CrTi5 (Cmmm) by r²SCAN → net moment 0.00 μB per atom
polyethylene (Pnma) by r2SCAN+rVV10 → net moment 0.00 μB per atom